First-principles data

compound	space group	system	theory	remark	result	experimental value
Ag5F4Br	I4/m	-	PET-MAD-S 1.6 (machine-learned potential)	-	elastic constant C11 77.65 GPa; elastic constant C12 68.57 GPa; elastic constant C13 35.94 GPa; elastic constant C33 78.06 GPa; elastic constant C44 -4.75 GPa	-
ScMnRhPt	F-43m	-	HSE06 hybrid DFT	-	magnetic moment 1.2 μB/atom	-
TiRh7	Fm-3m	+2% biaxial strain in the (001) plane	HSEsol	-	theoretical band gap 0.0 eV	-
VGaF6	R-3	+1.5% biaxial strain in the (0001) plane	r2SCAN meta-GGA	-	magnetic moment 0.2 μB/atom	-
Sr2SnS4	P2_1/m	-	PET-MAD-S 1.6 (machine-learned potential)	-	formation energy -1.6 eV/atom	-
Sc5Ga3N8	R-3m	-	PET-MAD-S 1.6 (machine-learned potential)	-	lowest optical phonon at the zone centre (negative if imaginary) 65.87 cm⁻¹; mean lattice thermal conductivity at 300 K 8.003 W/(m K); lattice thermal conductivity across the c axis at 300 K 8.720 W/(m K); lattice thermal conductivity along the c axis at 300 K 6.568 W/(m K); mean lattice thermal conductivity at 300 K with a single isotope of each element 8.028 W/(m K)	-
YCu4Ag	F-43m	-	r2SCAN meta-GGA	-	lowest optical phonon at the zone centre (negative if imaginary) 107.5 cm⁻¹; electron-phonon coupling constant λ 0.355; electrons' mean free path at 300 K 6.747 nm	-
InVO4	Pnc2	-	DFT-LDA	-	theoretical band gap 2.2 eV	-
SrCdSi	P6_3/mmc	-	DFT (PBEsol)	-	formation energy -0.4 eV/atom	-
V4ReCu3As4	I4mm	-	DFT (PBEsol)	doubtful: the cell and its end members may not have kept one structure	energy of mixing from VCuAs and VReAs in the P4/nmm structure -24.01 meV/atom	-
NaAlSTe	I2_12_12_1	-	HSE06 hybrid DFT	-	theoretical band gap 3.5 eV	-
Zr2TiSe4Te2	C2/m	-	rVV10	-	volume 27 Å³/atom	-
silicon diselenide (SiSe2)	I-42d	-	DFT (PBEsol)	-	elastic constant C33 38.06 GPa; elastic constant C44 26.56 GPa; Poisson's ratio (Hill average) 0.226; longitudinal speed of sound in a polycrystal 3.264 km/s; transverse speed of sound in a polycrystal 1.943 km/s; elastic Debye temperature 217.8 K	-
CdZnSSe	R3m	-4.5% uniaxial strain along [0001]	PET-MAD-S 1.6 (machine-learned potential)	-	volume 24 Å³/atom	-
Cd5OS4	I-4m2	-	PET-OMAD-S (machine-learned potential)	without LO-TO splitting	highest zone-center phonon 357 cm-1	-
MgYZr2C	P4/mmm	-	HSE06 hybrid DFT	doubtful: it includes the strain energy of another functional's geometry	formation energy -0.3 eV/atom	-
Nb6V4CrFe	C2/m	-	PET-OMat-S (machine-learned potential)	-	formation energy 0.0 eV/atom	-
Pd7Li	Fm-3m	-	DFT (PBEsol)	without LO-TO splitting	highest zone-center phonon 346 cm-1	-
HgAlSBr	P3m1	-	r2SCAN meta-GGA	doubtful: it includes the strain energy of another functional's geometry	formation energy -0.9 eV/atom	-
VNb2	I4/mmm	-	BEEF-vdW	-	volume 17 Å³/atom	-
NaSrSb	F-43m	on the lattice of NaSrAs	PBEsol+D3	-	theoretical band gap 1.6 eV	-
PdGeS4	P2/m	-	rVV10	-	volume 20 Å³/atom	-
GeCO2Cl	C2/m	-	r2SCAN meta-GGA	-	theoretical smallest direct gap 2.945 eV	-
SrLaZn2Sb2	P-3m1	-	DFT (PBEsol)	-	Poisson's ratio (Hill average) 0.222; longitudinal speed of sound in a polycrystal 3.975 km/s; transverse speed of sound in a polycrystal 2.376 km/s; elastic Debye temperature 263.7 K	-
YCuSTe	R-3m	-	r²SCAN+D3(BJ)	-	hole mass (harmonic mean over directions) 0.580 m_e	-
Cs4Cu4TeSe3	Cm	-	DFT (PBEsol)	doubtful	hole mass (harmonic mean over directions) 0.484 m_e	-
Ir2RhCu	I-4m2	-	DFT (PBEsol)	-	elastic Debye temperature 401.6 K	-
Cd2InBi	P4/mmm	-	r2SCAN meta-GGA	-	volume 26 Å³/atom	-
SrCd2F6	P-31m	-	SevenNet-0 (machine-learned potential)	-	elastic constant C44 28.97 GPa; highest zone-centre vibration of the computed cell 388.2 cm⁻¹; Poisson's ratio (Hill average) 0.355; longitudinal speed of sound in a polycrystal 4.310 km/s; transverse speed of sound in a polycrystal 2.046 km/s; elastic Debye temperature 264.8 K	-
KLiZrF6	P312	-	SCAN+rVV10	-	theoretical band gap 7.8 eV	-
magnesium titanate (MgTiO3)	R32	-	r2SCAN meta-GGA	-	formation energy -3.0 eV/atom	MgTiO3 (R-3): formation enthalpy = -1571.8 kJ/mol (298 K)
In3AlAs3Sb	Pm	-	DFT-LDA	without LO-TO splitting	highest zone-center phonon 329 cm-1	-